{"compound": "AlPdSc", "space_group": "P-62m, No. 189", "method": "r2SCAN", "average volume per atom [Å³/atom]": 17.5}
{"compound": "Ag2F5Ni", "space_group": "Pbam, No. 55", "method": "r2SCAN+U", "ρλ product along the least favorable axis [×10⁻¹⁶ Ω m²]": 329, "current spin polarization [%]": -100}